First-principles data

Task: estimate the r2SCAN on r2SCAN+rVV10 geometries result for a C atom (in a molecule with no bond to the surface; bonded to 3 H and C; one of 3 alike) of intact adsorbed (3-aminopropyl)triethoxysilane on β-Si$_{3}$N$_{4}$ (0001) facet functionalized with NH$_{2}$ at 6.0/nm² and NH at 6.0/nm² (at a coverage of 0.67/nm²).
Answer: Bader charge on C in the ground state 0.01 e, final-state Bader charge of C, including the core-hole charge -1.12 e, Bader electron gain ΔN of the adsorbate in response to core ionization (overestimates the transferred charge) 0.05 and initial-state ΔBE(C 1s) range across like atoms (max − min) 0.38 eV

Task: estimate the optB88-vdW//rev-vdW-DF2 result for ZrCl$_{4}$* + AlI$_{3}$* → AlClI$_{3}$* + ZrCl$_{3}$* on the Al-terminated (110) surface of D0₂₃ ZrAl$_{3}$ (remark: this method puts whole depositions too far uphill).
Answer: reaction energy with each species adsorbed separately 1.46 eV

Task: estimate the LAK on r2SCAN geometries result for an O atom (neighbours Ga at 1.95 Å (which has 5 O), Ga at 2.01 Å (6 O), In at 2.07 Å (5 O), Ga at 2.26 Å (4 O); 2.57 Å from the defect) at interstitial H (charge -1; as H on metal; nearest metals Ga at 1.6 Å, In at 2.1 Å, Ga at 3.0 Å, Ga at 3.0 Å and Ga at 3.3 Å) in amorphous In-Ga mixed oxide with a molar In-to-Ga ratio of 1:5 (remark: such values missed their lab check; a learned potential made the glass; usually not the lowest form at this charge).
Answer: ¹⁷O QCC (C_Q) 3.82 MHz and quadrupolar asymmetry 0.80

Q: What does rev-vdW-DF2 give for Ir(CH$_{2}$CHCH$_{2}$)$_{3}$* dissociation into Ir(CH$_{2}$CHCH$_{2}$)$_{2}$* and CH$_{2}$CHCH$_{2}$* on Ir(111) with 3.7 preadsorbed CH$_{3}$C per nm² (surface cell area 1.61 nm²) (remark: this method missed its lab check on clean surfaces' barriers)?
A: The activation barrier relative to the adsorbed reactant is 1.10 eV, the E$_{a}$,rev (from separately adsorbed products) is 3.76 eV and the energy of the activated complex relative to the reactant in the gas phase is 0.35 eV.